RaSnO3 (radium tin oxide) (Pm-3m) by hybrid DFT (HSE06) → calculated direct gap E_g^dir 2.20 eV, calculated energy gap including spin-orbit interaction 1.98 eV
beta-yttrium disilicate by hybrid DFT (HSE06) → calculated direct gap E_g^dir 6.62 eV, calculated density 4.01 g/cm^3, ΔE vs. competing phases -21 meV/atom [experimental value: density 4.05 g/cm³ (keiviite, monoclinic, thortveitite group)]
WTeSe (P6_3mc) by hybrid DFT (HSE06) → calculated direct gap E_g^dir 1.71 eV, calculated energy gap including spin-orbit interaction 1.13 eV
PbBiO2(IO3) (Aem2) by hybrid DFT (HSE06) → calculated direct gap E_g^dir 1.39 eV, calculated energy gap including spin-orbit interaction 1.49 eV
Nd3BeAlS7 (neodymium beryllium aluminum sulfide) (P6_3) by DFT (r2SCAN) (remark: 4f levels left out) → calculated direct gap E_g^dir 2.68 eV
Sr2Ca5Cd2Se3S6 (P-3m1) by hybrid DFT (HSE06) → calculated direct gap E_g^dir 2.30 eV
Ba7Cu8ZnSi16O48 (P1) by hybrid DFT (HSE06) → calculated direct gap E_g^dir 3.85 eV, calculated density 4.14 g/cm^3
Hg2ZnGeTe4 (I-42m) by hybrid DFT (HSE06) → calculated direct gap E_g^dir 1.65 eV, calculated energy gap including spin-orbit interaction 0.52 eV
CuGeAsS (Pca2_1) by hybrid DFT (HSE06) → calculated direct gap E_g^dir 1.19 eV, calculated energy gap including spin-orbit interaction 1.00 eV
Zr3GeO7 (P-1) by r2SCANh → calculated direct gap E_g^dir 3.40 eV, calculated energy gap including spin-orbit interaction 3.29 eV, calculated density 5.68 g/cm^3, ΔE vs. competing phases 74 meV/atom
Ba8Zr3Ta4O24 (barium zirconium tantalum oxide) (R-3m) by hybrid DFT (HSE06) → calculated direct gap E_g^dir 4.44 eV
Ca10Ti9H4O26 (Pm) by r2SCANh → calculated direct gap E_g^dir 3.14 eV, calculated density 3.73 g/cm^3, ΔE vs. competing phases 39 meV/atom